DFT results

interfacial B at coincident Ru(0001)/3C-SiC(111) (Si-terminated), A = 0.76 nm² per solute, coincidence lattice of 4:3 surface meshes, azimuthal rotation 30°, SiC strained by 1.4% and 1.4%
functional: r²SCAN
remark: this method missed its lab check; an idealized interface, with no sites tried inside the SiC; a lower, rearranged form isn't counted
free-surface minus interface segregation energy per solute atom (Rice-Wang, negative = embrittling), with the solute on the Ru fracture surface: 0.27 eV
change in work of separation per area for cleavage that leaves the solute on ruthenium: 0.06 J/m²

reaction MoHCp2* → MoCp2* + H* on Mo(110)
functional: rev-vdW-DF2
remark: this method missed its lab check
activation barrier relative to the adsorbed reactant: 0.10 eV

single Rh adatom on the Cu(100) surface
functional: transition-state theory on r2SCAN+rVV10
remark: this method missed its lab check on barriers
hop frequency per pathway in the easiest direction at 25 °C: 0.0033 s⁻¹
hop frequency per pathway in the easiest direction at 100 °C: 3.5 s⁻¹
hop frequency per pathway in the easiest direction at 250 °C: 10000 s⁻¹
hop frequency per pathway in the easiest direction at 400 °C: 840000 s⁻¹

loss of H⁺ from gas-phase SiHBrI⁺ leaving neutral SiBrI
functional: ωB97M-V//ωB97X-D3(BJ)
remark: not checked against measurements
ΔE of dissociation at 0 K: 7.96 eV

Si0.5Ge0.5(100)-(2×1) with its dimer atoms each bearing one Cl, etch step (*Ge)2GeCl2 → the surface without it + GeCl2(g) (GeCl2 leaving; once the site has reacted with 1 Cl2), at a site where one Ge atom starts bonded to Cl at 2.14, Cl at 2.25, Ge at 2.43, Ge at 2.53 Å, 1.22 nm² cell
functional: HSE06-D3(BJ)//r2SCAN+rVV10 with a ωB97M-V cluster correction
remark: not checked against measurements; includes the strain of a crowded layer; one random arrangement of the alloy
reaction energy with the products still adsorbed: 0.58 eV

aqueous half-reaction [Ru(NH3)6]³⁺ + e⁻ ⇌ [Ru(NH3)6]²⁺
functional: ωB97M-V/SMD//B3LYP-D4 with 12 explicit outer waters
remark: the method's mean absolute error on like measurements is 0.19 V
standard potential E° vs. SHE: 0.16 V

gas-phase reaction SiH3(OEt) → SiH3 + OEt
functional: ωB97M(2)//PBE0-D3(BJ)
remark: not checked against measurements
BDE at 298 K: 462.9 kJ/mol

solid Ga(C9H11F6N2O)(Me)2 (C9H11F6N2O has SMILES CN(C)CCN=C(C=C([O-])C(F)(F)F)C(F)(F)F), molecular crystal (hypothetical), prototype: In analogue, space group: P21/c, f.u. per primitive cell: 4, disorder: approximated by an ordered model
functional: r2SCAN+rVV10//rev-vdW-DF2
remark: the same calculation in rev-vdW-DF2 missed its lab check on differences between like compounds; melting and decomposition are ignored
log10 vapour pressure (Pa) at 25 °C: -2.7
log10 vapour pressure (Pa) at 75 °C: 0.1
log10 vapour pressure (Pa) at 125 °C: 2.2
temperature for a sublimation pressure of 1 Torr: 395 K

low-density a-InGaZnO4 (ρ = 5.24 g/cm³), O atom (neighbours Ga at 1.87 Å (which has 3 O), Ga at 2.01 Å (5 O), In at 2.02 Å (4 O); 3.29 Å from the defect) at an O vacancy (charge +1; the missing O was bonded to 1 Ga and 3 Zn; nearest metals Ga at 1.8 Å, Zn at 2.5 Å, Zn at 2.5 Å, Zn at 2.7 Å and Zn at 3.7 Å)
functional: r²SCAN
remark: not checked against measurements; a learned potential made the glass; this form is never the stable one in HSE06
¹⁷O isotropic hfcc: -54.9 MHz
smallest-magnitude principal value of the ¹⁷O hyperfine tensor: -45.3 MHz
principal ¹⁷O HFCC (middle in magnitude): -46.3 MHz
principal value of A(¹⁷O) with the largest magnitude: -73.1 MHz

gas-phase dissociative ionization e⁻ + AlMe2(SiCl3) → AlMe2 + SiCl3⁺ + 2 e⁻
functional: ωB97M-V//ωB97X-D3(BJ)
remark: not checked against measurements
thermochemical threshold at 0 K: 11.03 eV

the reaction SiBr* → Br* + Si* on Si-terminated tetragonal MoSi2(112)
functional: harmonic transition-state theory on RPBE//rev-vdW-DF2
base-10 logarithm of the per-site reverse rate constant in s⁻¹ at 300 °C and unit coverages: 4.4

lone Ti atom on free-standing graphene with a single C vacancy, strained by +4% biaxially
functional: rev-vdW-DF2 on r2SCAN+rVV10 geometries
remark: the same calculation in r2SCAN+rVV10 missed its lab check
E_sheet + E_free atom − E_sheet+atom at the most stable site: 9.23 eV
most favorable site energy, adatom on the perfect sheet as reference: -7.05 eV

gaseous RuO2H2⁺, doublet, rearranged, cation of: dihydridodioxoruthenium
functional: ωB97X-D3(BJ)
zero-point vibrational energy: 0.584 eV
lowest harmonic frequency: 145 cm-1
maximum harmonic wavenumber ν̃_max: 3243 cm-1

gaseous CuCl(C2Me2), name: (2-butyne)chlorocopper
functional: binary-encounter-Bethe (BEB) theory on Hartree-Fock orbitals with an ωB97M-V threshold
remark: not checked against measurements; its ionization threshold is unsure; Hartree-Fock's electronic state may differ from DFT's
k_ion (Maxwellian electrons, k_BT = 2 eV): 5.1e-16 m³/s
k_ion (Maxwellian electrons, k_BT = 3 eV): 3.5e-15 m³/s
k_ion (Maxwellian electrons, k_BT = 5 eV): 2e-14 m³/s
k_ion (Maxwellian electrons, k_BT = 10 eV): 1e-13 m³/s

(011) twin interface in MnP-type NiSi
functional: PBEsol + Landauer transport
remark: the same calculation in r2SCAN missed its lab check on pure metals' clean boundaries
ASR (area-specific resistance): 1.77 fΩ m²
average reflection probability R: 50.2 %
area-normalized Landauer conductance: 0.2836 ×10¹⁵ S/m²

monoclinic hafnium(IV) oxide, Co_Hf center, charge -1, spin 2, about C1 symmetry, nucleus: Co with 5 O at 1.92 to 2.26 Å, part of the defect and with the most spin
functional: HSE06
remark: transition-metal guests' couplings missed their lab check; the orbital term is left out, and may be large
cobalt-59 hyperfine interaction tensor eigenvalue closest to zero: -85.2 MHz
intermediate-magnitude principal value of the ⁵⁹Co hyperfine tensor: -179 MHz
largest-magnitude ⁵⁹Co principal HFCC A_ii: -246 MHz
core-polarization contribution to the isotropic hyperfine coupling of ⁵⁹Co: -208 MHz

reaction AlH(N(CH3)2)* → Al(N(CH3)2)* + H* on Al-terminated Al3Ta(110)
functional: harmonic transition-state theory on rev-vdW-DF2
remark: this method missed its lab check on barriers
log10 of the forward rate coefficient in s⁻¹ at 200 °C: 4.6
log10 of the forward rate coefficient in s⁻¹ at 300 °C: 6.1
log10 of the forward rate coefficient in s⁻¹ at 400 °C: 7.1

dissociative attachment process e + PtOCl2 → Cl + PtOCl⁻ in the gas phase
functional: PBE0-D3(BJ)//ωB97X-D3(BJ)
remark: not checked against measurements; a ground state's spin is unsure
thermochemical threshold at 0 K: -1.26 eV

splitting of adsorbed Al(N(CH3)2)3Cl into surface-bound Al(N(CH3)2)3 and one chlorine adatom on the aluminum-terminated (110) face of Al3Ti
functional: harmonic transition-state theory on optB88-vdW//rev-vdW-DF2
remark: the same calculation in rev-vdW-DF2 missed its lab check on barriers
log10 of the forward rate coefficient in s⁻¹ at 200 °C: 5.4
log10 of the forward rate coefficient in s⁻¹ at 300 °C: 6.9
log10 of the forward rate coefficient in s⁻¹ at 400 °C: 8.0
base-10 logarithm of the per-site reverse rate constant in s⁻¹ at 300 °C and unit coverages: 4.7

O atom loss from gaseous GaO(OH) to form Ga(OH)
functional: r2SCAN-D4//ωB97X-D3(BJ)
remark: not checked against measurements
bond dissociation energy (BDE) at 0 K: 3.38 eV

[Ru(C3H4N2)(OH)(H2O)4]²⁺(aq), octahedral, doublet, ligand bound by 1 ring N, protonated at ring N; ligand, in any protonation state: imidazole
functional: ωB97M-V/SMD//B3LYP-D4 with 12 explicit outer waters
total intrinsic atomic orbital (IAO) charge on the outer waters: 0.53 e

a 3-layer stack of MoS2 in AbA BcB CaC stacking, sites lettered from the bottom, anions in capitals, in an applied vertical field D/ε0, positive upward, atoms held fixed
functional: LDA
remark: not checked against measurements
perpendicular electronic 2D polarizability α_2D/ε_0 (slope of potential step vs. external field): 15.61 Å

3R-stacked bilayer WS2 (AbA BcB), +1% equibiaxial strain, bottom-up stacking notation, uppercase anions
functional: r2SCAN+rVV10
remark: not checked against measurements
sheet density of electrons donated by the lower layer to the upper layer: 1.75 ×10¹² cm⁻²

freestanding (210) film of orthorhombic TiO2 (brookite, space group Pbca) with a thickness of 5 cation layers, Miller indices referred to a 9.2 × 5.4 × 5.1 Å cell, clean surface
functional: r2SCAN+rVV10
remark: not checked against measurements; the k-mesh can miss a band edge
E_vac − E_VBM averaged over both surfaces: 7.53 eV
χ (mean of both faces): 4.88 eV
calculated energy band gap (counting any surface states): 2.6 eV